* Ba2SrMg (space group P4/mmm), on the lattice of Ba2SrZn: r2SCAN density of states within about 0.2 eV of the Fermi energy 1.200 states/eV per atom, isotropically averaged Drude plasma energy 2.676 eV, intraband plasma frequency ωp (E ∥ ab) 2.812 eV, Drude plasma energy ħω_p along the c axis 2.380 eV, direction-averaged ρλ 23.86 10⁻¹⁶ Ω m², resistivity–mean free path product in the basal plane 22.30 10⁻¹⁶ Ω m²
* CdMg3S3Se (space group R3m, no. 160): SevenNet-0 (machine-learned potential) lowest ω_opt(Γ) (< 0 if imaginary) 41.50 cm⁻¹
* intermetallic SrNiZnGa (space group R3m, no. 160): WC (remark: doubtful: it includes the strain energy of another functional's geometry) formation energy from the elements -0.33 eV atom⁻¹
* magnesium cadmium telluride (MgCdTe2) (space group P-4m2, no. 115), ε_biax = +3% in the (001) plane: r2SCAN (remark: without LO-TO splitting) highest-frequency Γ mode without LO–TO splitting 241 cm⁻¹
* HfZrN2O (space group I4mm, no. 107): SCAN calculated direct band gap 2.482 eV
* LaSc3Se4O4 (space group C2, no. 5): MACE-MPA-0 (machine-learned potential) Debye temperature ΘD from the average sound velocity 348.0 K
* CsNa2YCl6 (space group R3): HSE06 formation energy from the elements -2.20 eV atom⁻¹
* strontium zirconium aluminum oxide (Sr2ZrAlO6) (space group Fm-3m, no. 225): HSE06 (remark: without LO-TO splitting) highest-frequency Γ mode without LO–TO splitting 805 cm⁻¹
* intermetallic Ba2SrSc (space group F-43m, no. 216): r2SCAN intrinsic resistivity at 300 K 67.0 micro-ohm cm
* Rb2AsAgCl6 (space group Fm-3m, no. 225), using the Rb2ScAgCl6 cell parameters: HSE06 calculated band gap 2.20 eV
* lead silicide (Pb2Si3) (space group R-3m, no. 166): r2SCAN+rVV10 volume per atom 27.4 Å3/atom
* magnesium mercury zinc selenide (MgHgZn2Se4) (space group P3m1, no. 156): LDA hole effective mass (harmonic mean over directions) 0.141 mₑ